Computed values

A substitutional Ti impurity at the Al site paired with a substitutional Y impurity at the Al site in wurtzite AlN (charge -1, spin 1, about Cs symmetry, nucleus: Al with 4 N at 1.89 to 1.92 Å, 2.85 Å from the atom with the most spin) was studied in HSE06 hybrid DFT (remark: the isotropic part lacks core polarization), where its isotropic ²⁷Al HFCC equals 2.46 MHz and its b(²⁷Al) = (A$_{∥}$ − A$_{iso}$)/2 equals 0.54 MHz.
Within r2SCAN on HSE06 geometries, a substitutional Na impurity at the Al site in alpha-Al$_{2}$O$_{3}$ (charge -1, spin 1/2, about C1 symmetry, nucleus: Al with 6 O at 1.78 to 2.03 Å, 1.96 Å from the atom with the most spin) (remark: the isotropic part lacks core polarization) is found to have an isotropic ²⁷Al HFCC of -12.9 MHz and a b(²⁷Al) = (A$_{∥}$ − A$_{iso}$)/2 of 0.73 MHz.